DFT results

We ran r2SCAN on a Sb(Hf) center in zircon-type hafnium silicate (net spin moment: 1 μB for charge -4, 0 μB for charge -5) (remark: one charge is never the lowest (negative U); it has rearranged away from the named sites; an unsure charge correction; such barriers missed their lab check, and real ones can be far lower) and found that its classical capture barrier from the configuration-coordinate curves (electron capture at charge -4) is 0.15 eV and its Marcus capture barrier (electron capture at charge -4) is 0.15 eV.
We ran DD-r2SCAN on a Cr(Ti) center in tetragonal strontium titanate (net spin moment: 1 μB for charge +1, 2 μB for charge 0) (remark: the carrier changes its orbital on the way; depends on the cell's size; may include a distortion of the host itself; from an extrapolated curve; such barriers missed their lab check, and real ones can be far lower) and found that its classical capture barrier from the configuration-coordinate curves (hole capture at charge 0) is 0.00 eV.
When a B(Be) center in wurtzite beryllium oxide (P63mc, #186) (M_tot = 1 μ_B at q = -2, M_tot = 0 μ_B at q = -3, metastable state at q = -2) is calculated with HISS (remark: one charge is never the lowest (negative U); one vibration describes it poorly; such barriers missed their lab check, and real ones can be far lower), the classical capture barrier from the configuration-coordinate curves (electron capture at charge -2) is 0.13 eV and the Marcus capture barrier (electron capture at charge -2) is 0.02 eV.
When P on C's site next to interstitial C in 4H-SiC (P63mc) (on the quasi-cubic site of C, net spin 0 μB at charge +3 and 1 μB at charge +2, in a metastable form at charge +3) is calculated with HSE06 (remark: it has rearranged away from the named sites; the pair isn't bound at some charges; the carrier changes its orbital on the way; one vibration describes it poorly; from an extrapolated curve; such barriers missed their lab check, and real ones can be far lower), the classical capture barrier from the configuration-coordinate curves (electron capture at charge +3) is 2.01 eV.
We ran HSE06 on Be on Ga's site next to Mg on Ga's site in wurtzite GaN (P63mc) (net spin 1 μB at charge -1 and 0 μB at charge -2) (remark: the pair isn't bound at some charges; such barriers missed their lab check, and real ones can be far lower) and found that its classical capture barrier from the configuration-coordinate curves (electron capture at charge -1) is 0.78 eV.
We ran r2SCAN on the (Si(i)–B(Si)) defect complex in diamond cubic silicon (net spin moment: 1 μB for charge 0, 0 μB for charge -1) (remark: one charge is never the lowest (negative U); such barriers missed their lab check, and real ones can be far lower) and found that its classical capture barrier from the configuration-coordinate curves (electron capture at charge 0) is 0.00 eV, its Marcus capture barrier (electron capture at charge 0) is 0.00 eV and its Marcus capture barrier (hole capture at charge -1) is 0.19 eV.
When a vanadium-on-Al substitution in 2H-aluminum nitride (net spin moment: 2 μB for charge 0, 3 μB for charge -1) is calculated with HSE06 (remark: from an extrapolated curve; such barriers missed their lab check, and real ones can be far lower), the classical capture barrier from the configuration-coordinate curves (electron capture at charge 0) is 0.01 eV.
When the (H(i)–Mg(Si)) defect complex in β-silicon nitride (net spin moment: 1 μB for charge -2, 0 μB for charge -3) is calculated with HISS (remark: one charge is never the lowest (negative U); it has rearranged away from the named sites; the pair isn't bound at some charges; one vibration describes it poorly; such barriers missed their lab check, and real ones can be far lower), the classical capture barrier from the configuration-coordinate curves (electron capture at charge -2) is 0.19 eV, the Marcus capture barrier (electron capture at charge -2) is 0.01 eV and the Marcus capture barrier (hole capture at charge -3) is 0.51 eV.
We ran HISS on the (V(Zn)–Ag(Zn)) defect complex in zincite (zinc oxide) (net spin moment: 1 μB for charge 0, 0 μB for charge -1) (remark: a lower electronic state was found; from an extrapolated curve; such barriers missed their lab check, and real ones can be far lower) and found that its classical capture barrier from the configuration-coordinate curves (hole capture at charge -1) is 0.03 eV.
When the (Si(Hf)–C(O)) defect complex in monoclinic hafnium oxide (O sublattice position coordinated by 4 Hf atoms, mean separation 2.20 Å, total spin magnetization 1 μB (charge state -1), 0 μB (charge state -2)) is calculated with r2SCAN (remark: one charge is never the lowest (negative U); such barriers missed their lab check, and real ones can be far lower), the classical capture barrier from the configuration-coordinate curves (electron capture at charge -1) is 0.22 eV and the Marcus capture barrier (electron capture at charge -1) is 0.21 eV.
We ran HISS on Co on Y's site in cubic Y2O3 (Ia-3) (on the Y site with 6 O neighbours at a mean 2.28 Å, net spin 4 μB at charge 0 and 3 μB at charge -1) (remark: the carrier changes its orbital on the way; a real capture probably passes through an excited state; the host also self-traps holes; from an extrapolated curve; such barriers missed their lab check, and real ones can be far lower) and found that its classical capture barrier from the configuration-coordinate curves (hole capture at charge -1) is 0.21 eV.
We ran DD-r2SCAN on a Mo(Ge) center in rutile germanium dioxide (P42/mnm, #136) (net spin moment: 1 μB for charge +1, 2 μB for charge 0) (remark: such barriers missed their lab check, and real ones can be far lower) and found that its classical capture barrier from the configuration-coordinate curves (electron capture at charge +1) is 0.44 eV, its Marcus capture barrier (electron capture at charge +1) is 0.44 eV, its classical capture barrier from the configuration-coordinate curves (hole capture at charge 0) is 1.11 eV and its Marcus capture barrier (hole capture at charge 0) is 1.05 eV.
When a Be(Ga) center in beta-gallium oxide (Ga sublattice position coordinated by 4 O atoms, mean separation 1.84 Å, total spin magnetization 2 μB (charge state +1), 1 μB (charge state 0)) is calculated with HISS (remark: the same atoms are lower as another defect; the host also self-traps holes; such barriers missed their lab check, and real ones can be far lower), the classical capture barrier from the configuration-coordinate curves (hole capture at charge 0) is 0.03 eV and the Marcus capture barrier (hole capture at charge 0) is 0.03 eV.
When C on O's site next to interstitial Cu in α-quartz SiO2 (P3221) (net spin 0 μB at charge +3 and 1 μB at charge +2, in a metastable form at charge +2) is calculated with HISS (remark: the same atoms are lower as another defect; the pair isn't bound at some charges; an unsure charge correction; one vibration describes it poorly; such barriers missed their lab check, and real ones can be far lower), the classical capture barrier from the configuration-coordinate curves (hole capture at charge +2) is 0.00 eV and the Marcus capture barrier (hole capture at charge +2) is 0.00 eV.
When interstitial Ag in α-Al2O3 (R-3c) (net spin 2 μB at charge +3 and 1 μB at charge +2) is calculated with DD-r2SCAN (remark: the same atoms are lower as another defect; such barriers missed their lab check, and real ones can be far lower), the classical capture barrier from the configuration-coordinate curves (hole capture at charge +2) is 0.13 eV and the Marcus capture barrier (hole capture at charge +2) is 0.09 eV.
We ran HISS on a Hg(Mg) center in periclase (magnesium oxide) (net spin moment: 0 μB for charge 0, 1 μB for charge -1) (remark: such barriers missed their lab check, and real ones can be far lower) and found that its classical capture barrier from the configuration-coordinate curves (electron capture at charge 0) is 0.00 eV and its Marcus capture barrier (electron capture at charge 0) is 0.00 eV.
We ran r2SCAN on an Au(In) center in bixbyite indium oxide (Ia-3, #206) (In sublattice position coordinated by 6 O atoms, mean separation 2.18 Å, total spin magnetization 0 μB (charge state +2), 1 μB (charge state +1)) (remark: one charge is never the lowest (negative U); from an extrapolated curve; such barriers missed their lab check, and real ones can be far lower) and found that its classical capture barrier from the configuration-coordinate curves (electron capture at charge +2) is 0.02 eV and its Marcus capture barrier (electron capture at charge +2) is 0.01 eV.
When the (N(Ge)–Al(Ge)) defect complex in diamond-cubic germanium (Fd-3m, #227) (net spin moment: 0 μB for charge 0, 1 μB for charge -1) is calculated with r2SCAN (remark: one charge is never the lowest (negative U); the carrier changes its orbital on the way; from an extrapolated curve; such barriers missed their lab check, and real ones can be far lower), the classical capture barrier from the configuration-coordinate curves (electron capture at charge 0) is 0.02 eV.
When a Ni(Ti) center in anatase titanium dioxide (I41/amd, #141) (net spin moment: 1 μB for charge -1, 2 μB for charge -2) is calculated with HISS (remark: a lower electronic state was found; the host also self-traps holes; from an extrapolated curve; such barriers missed their lab check, and real ones can be far lower), the classical capture barrier from the configuration-coordinate curves (hole capture at charge -2) is 0.05 eV.
When the (Sn(Ga)–N(O)) defect complex in InGaZnO4 (IGZO) (P2/m, #10) (no cation disorder, O site with first shell of 2 Ga + 2 Zn at mean distance 2.03 Å, net spin moment 1 μB in charge state +3 and 0 μB in charge state +2) is calculated with HSE06 (remark: one charge is never the lowest (negative U); the pair isn't bound at some charges; such barriers missed their lab check, and real ones can be far lower), the classical capture barrier from the configuration-coordinate curves (electron capture at charge +3) is 0.18 eV, the Marcus capture barrier (electron capture at charge +3) is 0.24 eV, the classical capture barrier from the configuration-coordinate curves (hole capture at charge +2) is 0.10 eV and the Marcus capture barrier (hole capture at charge +2) is 0.10 eV.
We ran DD-r2SCAN on a Cl(O) center in monoclinic zirconia (oxygen site having 3 zirconium neighbours, mean distance 2.09 Å, excess of spin-up over spin-down worth 0 μB at charge +3 and 1 μB at charge +2, charge +2 relaxed to a metastable form) (remark: it has rearranged away from the named sites; the same atoms are lower as another defect; one charge is never the lowest (negative U); one vibration describes it poorly; from an extrapolated curve; such barriers missed their lab check, and real ones can be far lower) and found that its classical capture barrier from the configuration-coordinate curves (electron capture at charge +3) is 0.22 eV and its Marcus capture barrier (electron capture at charge +3) is 0.36 eV.
We ran DD-r2SCAN on a Ti(Ga) center in cubic gallium antimonide (net spin moment: 1 μB for charge 0, 2 μB for charge -1) (remark: from an extrapolated curve; such barriers missed their lab check, and real ones can be far lower) and found that its classical capture barrier from the configuration-coordinate curves (hole capture at charge -1) is 0.93 eV.
We ran HISS on a Cu(Al) center in rhombohedral lanthanum aluminate (net spin moment: 0 μB for charge +2, 1 μB for charge +1) (remark: the spin is unsure; a lower electronic state was found; such barriers missed their lab check, and real ones can be far lower) and found that its classical capture barrier from the configuration-coordinate curves (hole capture at charge +1) is 0.09 eV and its Marcus capture barrier (hole capture at charge +1) is 0.10 eV.
We ran DD-r2SCAN on the (V(Si)–P(Si)) defect complex in zinc blende SiGe (ordered alloy, total magnetic moment 2 μB for q = -1 and 1 μB for q = -2) (remark: the same atoms are lower as another defect; the spin is unsure; from an extrapolated curve; such barriers missed their lab check, and real ones can be far lower) and found that its classical capture barrier from the configuration-coordinate curves (electron capture at charge -1) is 0.02 eV and its classical capture barrier from the configuration-coordinate curves (hole capture at charge -2) is 0.87 eV.